Within DFT-HSE06, HgO (No. 62) (on the lattice of SnO) is found to have a calculated band gap of 0.00 eV. When unstrained HgO (montroydite, Pnma) is measured, the band gap is 1.9 eV.

C4H12Br4FeAs (No. 216) was studied in evGW0@r²SCAN, where its calculated band gap equals 5.89 eV.

Within DD-RSH-CAM, C7H8N4S (No. 4) (at 1 GPa) is found to have a calculated band gap of 4.90 eV.

Within DFT-PBEsol, Re4SiTi3 (No. 47) is found to have a calculated band gap of 0.00 eV.